DFT results

Within r²SCAN+rVV10, KAlH₄P₄O₁₄ (space group P-1) is found to have a mean electron mass of 0.53 electron masses. BiB₄O₆(OH)₃ (space group P-1) was studied in r²SCAN+rVV10, where its mean electron mass equals 1.60 electron masses. Within r²SCAN+rVV10, Cs₃Pr₂TmS₆ (cesium praseodymium thulium sulfide) (space group C2/m) is found to have a mean electron mass of 0.51 electron masses. C₂₄H₁₀Cr₂F₄O₁₀P₂ (space group P-1) was studied in r²SCAN+rVV10, where its mean electron mass equals 8.70 electron masses.